First-principles data

Compound, Theory, Remark, Result
*CH3C(C)C(C)CH2 → *CH2C(C)C(C)CH2 + *H over Ru(0001), harmonic transition-state theory on optB88-vdW//rev-vdW-DF2, the same calculation in rev-vdW-DF2 missed its lab check on barriers, "log₁₀ of the forward rate constant k_f (s⁻¹) at 200 °C 3.7; log₁₀ of the forward rate constant k_f (s⁻¹) at 300 °C 5.3; log₁₀ of the forward rate constant k_f (s⁻¹) at 400 °C 6.4; log10 k_b (s⁻¹ per site, unit coverages) at 300 °C 5.5"
the reaction Al(CH3)F2* → Al(CH3)F* + F* on Mo(321), harmonic transition-state theory on RPBE//rev-vdW-DF2, -, "log₁₀ of the forward rate constant k_f (s⁻¹) at 200 °C 11.0; log₁₀ of the forward rate constant k_f (s⁻¹) at 300 °C 11.4; log₁₀ of the forward rate constant k_f (s⁻¹) at 400 °C 11.6; log10 k_b (s⁻¹ per site, unit coverages) at 300 °C 8.4; base-10 logarithm of the reactive sticking coefficient at 300 °C 0.0"